compound, space group, case, method, remark, result
HfO2/nitrided SiO2 on Si(001), -, Si atom (bonded to 1 H at 1.47 Å and 3 Si at 2.27 to 2.31 Å; 1.0 Å into the Si from the Si/SiO2 interface at the channel's upper face) in a stack, PBEsol ΔSCF on HSE06 geometries, atoms' shifts narrowly missed their lab check; one small model of the interface; the frozen core made Si's shifts 12% too large in test molecules, "EB − ⟨EB⟩ for Si 2p (average taken inside the Si layer) -0.31 eV; Si 2p BE shift due to initial-state effects, relative to the average BE inside the Si -0.52 eV; core-hole screening contribution to the Si 2p shift with respect to the average line inside the elemental silicon 0.21 eV"
"Ru (0001), bare", -, "tetrakis(ethylmethylamido)hafnium adsorbed on a full inhibitor layer of acetic acid (bound by AcOH → C2H3O2* + ½ H2; 7.6 per nm²), 1.57 nm² periodic slab model", transition-state theory on optB88-vdW//r2SCAN+rVV10, "not checked against measurements; the inhibitors move aside, over an unknown barrier; with estimated vibrations", log10 of the rate coefficient for molecular desorption in s⁻¹ at 150 °C 10.8; log10 of the rate coefficient for molecular desorption in s⁻¹ at 250 °C 12.7
wurtzite GaN with Y on 8.33% of the cation sites, -, "(0001) film at -1% biaxial strain, one quasi-random Ga44Y4N48 cell, uniform polarization reversal through the layered hexagonal structure", HSE06 on r2SCAN+rVV10 geometries, -, calculated band-gap energy (at the transition state) 3.18 eV
reaction of the Ga2O3 model cluster Ga(OH)2(H2O)-OGa(OH)2(H2O) with HF2⁻ and NH4⁺ in water that breaks the Ga–O bond, -, "3 additional explicit water molecules, 1 M preassociated etchant, incoming ligand binds to the metal first", PBE0-D3(BJ)/SMD//B3LYP-D4, "this method missed its lab check; includes the metal's uptake of water; the metal may hold too few waters; forms with a further bridge, which can be much lower, were left out", "reactant-complex free energy at 25 °C, referenced to the free reactants -20.4 kJ mol⁻¹; ΔG_TS1 relative to the sum of the isolated reactants (Ga–F bond making, T = 25 °C) 10.4 kJ mol⁻¹; relative Gibbs energy of intermediate 1 (bond intact, new group other than H2O on the metal center, 25 °C, separated reactants = 0) -22.1 kJ mol⁻¹; ΔG‡(TS2) with respect to the separated reactants for Ga–F bond formation at 25 °C -2.3 kJ mol⁻¹; relative free energy of the bond-intact second intermediate bearing a new non-aqua ligand on the metal (25 °C, sum of isolated reactants set to zero) -41.0 kJ mol⁻¹; free energy at 25 °C of the third activated complex (cleavage of the Ga-O bond) with the separated reactants taken as zero -14.8 kJ mol⁻¹"
amorphous InGaZnO4, -, "O atom (bonded to 1 In, 2 Ga and 1 Zn at 1.89 to 2.22 Å), defect-free, quenched sample 8", HSE06 on r2SCAN geometries, such values missed their lab check; a learned potential made the glass, nuclear quadrupole coupling constant C_Q of ¹⁷O 3.64 MHz
Al (aluminium), Fm-3m, "(111) cleavage through a layer of substitutional Nb on Al sites, 3.63 Nb atoms/nm² (1 per 4 primitive surface cells), charge-neutral supercell, cleaved between atomic layers 2.30 Å apart, Nb on the relaxed cleavage surface", r²SCAN, -, work function (of the face with Nb) 4.16 eV
gaseous SiH(NH2)3⁺, -, "doublet, cation of: triaminosilane", ωB97X-D3(BJ), -, maximum bond angle θ(N-Si-N) 114 degrees
germanium-I, -, Ru_Ge center, r²SCAN, -, dNN(Ru–Ge) at q = 0 2.39 Å; off-centre displacement of the Ru atom at charge 0 0.06 Å; dNN(Ru–Ge) at q = -1 2.36 Å; off-centre displacement of the Ru atom at charge -1 0.09 Å
"MoN/o-ZrO2/MoN stack in short circuit ((001)-oriented Pca2_1 film, Mo-terminated (0001) electrodes)", -, "single-domain slab with 8 cation planes, MoN in the NiAs structure strained to fit it, atomically abrupt interfaces, polarization measured from the cubic fluorite structure", r2SCAN+rVV10, not checked against measurements; the electrode is strained by up to 7.6%, Ez in the film (+z along the out-of-plane polarization) 4.0 MV/cm
bare α-Al2O3 (0001) substrate, -, "C atom (bonded to 3 H and Al, and to Al of the surface; one of 2 alike) of intact adsorbed AlMe2Cl, areal coverage of 0.73 per square nanometer", HSE06 ΔSCF on r2SCAN+rVV10 geometries, not checked against measurements, ΔBE(C 1s) vs. C bonded to 3 H and Al in AlMe2Cl(g) -0.41 eV
A15 V3As, Pm-3n, r2SCAN structure, PBEsol + Boltzmann transport with a constant mean free path, the same calculation in r2SCAN missed its lab check, ordinary Hall coefficient for ωcτ ≪ 1 at 295 K (RH < 0 for electrons) 4.60 ×10⁻¹⁰ m³/C
CdTe (cadmium(II) telluride), F-43m, "mode I cleavage on (110), separated between two adjacent mixed Cd–Te layers, originally 2.32 Å apart", r²SCAN, -, traction at a rigid opening displacement of 1.4 Å 3.83 GPa; traction at a rigid opening displacement of 1.9 Å 2.08 GPa; traction at a rigid opening displacement of 2.6 Å 0.77 GPa; traction at a rigid opening displacement of 3.6 Å 0.20 GPa
gas-phase formation of NbH(CH3)3Cl and BH2Cl from Nb(CH3)3Cl2 and BH3 via ligand exchange, -, -, ωB97X-D3(BJ), -, r(Nb–Cl) of the reacting bond in the first reactant 2.32 Å; Mayer's bond order for the reacting niobium-chlorine bond in the first-listed reactant 1.15; Hirshfeld charge of Nb in the first reactant 0.79 e; r(B-H) for the reacting bond of reactant 2 1.20 Å; second-reactant Mayer bond order for the B–H bond that undergoes reaction 0.98; Hirshfeld partial charge on the B atom of the second reactant 0.18 e
tetragonal (P42/nmc) Hf0.5Zr0.5O2 with Mg on 3.12% of the cation sites and compensating vacancies on 1.56% of the O sites, -, "clamped to the polar phase's (001) plane at 0% biaxial strain, in its own lowest orientation, one quasi-random Zr16Hf15MgO63 cell", r2SCAN+rVV10, -, calculated density 8.023 g/cm^3
gaseous In(OH), -, name: hydroxoindium, r2SCAN-D4//ωB97X-D3(BJ), not checked against measurements, vertical ionization potential 9.00 eV; IE_ad 8.95 eV
NiSi2 (nickel disilicide), Fm-3m, "(100) surface, outer planes as cut: Si2/Ni/Si2/Ni at depths of 0.0/1.4/2.7/4.1 Å", rev-vdW-DF2, not checked against measurements; in this method the crystal is unstable against its neighbouring phases, specific surface energy (at mid-range chemical potentials) 1.57 J/m^2; specific surface energy (Si-poor limit) 1.57 J/m^2; specific surface energy (Si-rich limit) 1.58 J/m^2
InP (F-43m) at 6.25% Be occupancy of the In site (1.2×10²¹ Be atoms per cm³), -, "periodic doping, neutral charge state, lattice vectors held at pristine r2SCAN+rVV10 values, SOC off", TASK on r2SCAN geometries, not checked against measurements, distance of the Fermi level below the top of the valence band when as many holes are added to the undoped host's rigid bands 0.286 eV; N(EF) of the undoped host with rigid bands at the same hole concentration 6.8e+21 per eV per cm³
amorphous Ga2O3 (a-Ga2O3), -, "O atom (bonded to 4 Ga at 1.92 to 2.24 Å), defect-free, melt-quenched sample 2", HSE06 on r2SCAN geometries, such values missed their lab check; a learned potential made the glass, nuclear quadrupole coupling constant C_Q of ¹⁷O -2.76 MHz
rutile-type TiO2 with 1 Gd on the Ti sublattice and 1 F on the O sublattice per 8-formula-unit cell, -, "lowest-energy configuration found, relaxed to zero stress, space group P1, parent rutile axes with a ≤ b", r2SCAN+rVV10, not checked against measurements; undoped rutile TiO2 comes out much too soft; includes local shifts around the defects, average Ti polar off-centering along a 0.010 Å; site-averaged Ti polar displacement δb 0.008 Å; c component of the average Ti polar displacement 0.009 Å
"amorphous mixed oxide of indium, gallium and zinc in the atomic proportions 3:1:1", -, "O atom (bonded to 3 In and 1 Zn; 2.97 Å from the defect) at an O vacancy holding one H (charge -1; as H on metal; the missing O was bonded to 2 In and 2 Zn; nearest metals Ga at 1.6 Å, In at 1.6 Å, Zn at 2.1 Å, Ga at 3.2 Å and Zn at 3.4 Å)", LAK on r2SCAN geometries, "such values missed their lab check; a learned potential made the glass; it may ionize in a larger cell; metals trap two of the electrons, and in HSE06 such forms are almost never as stable as charge +1", nuclear quadrupole coupling constant C_Q of ¹⁷O 2.63 MHz
interstitial N inside the layer in free-standing monolayer 2H-MoS2, -, -, rev-vdW-DF2, -, lowest-energy charge state for a mid-gap Fermi level 0.00 e
"Cl adsorbed on clean Ag(100), coverage 3.0 nm⁻²", -, "reaction HCl(g) → Cl(surface) + 1/2 H2(g), in-plane supercell area: 1.33 nm2", r2SCAN+rVV10, this method missed its lab check, average reaction energy from zero to this coverage -1.22 eV
amorphous fluorinated silicon oxide (SiOF) with 7 at.% fluorine (simulation cell Si36F8O68), -, one HF molecule, rev-vdW-DF2 on r2SCAN+rVV10 geometries, not checked against measurements; the glass is a bond-switching model; in some cells the gas only turns or shifts at the saddle, "activation energy for permeation, from the gas phase to the top of the easiest path through the glass (median of 5 cells) -0.01 eV; median percolation barrier for diffusion through 5 glass cells, each measured from its deepest site 0.36 eV"
gaseous NbF4(NCO), -, name: tetrafluoro(isocyanato)niobium, binary-encounter-Bethe (BEB) theory on Hartree-Fock orbitals with an ωB97M-V threshold, not checked against measurements; Hartree-Fock's electronic state may differ from DFT's, total EI cross section (15 eV) 0.219 Å²; total EI cross section (20 eV) 1.04 Å²; total EI cross section (30 eV) 4.25 Å²; total EI cross section (50 eV) 7.86 Å²; total EI cross section (70 eV) 9.51 Å²; total EI cross section (100 eV) 10.3 Å²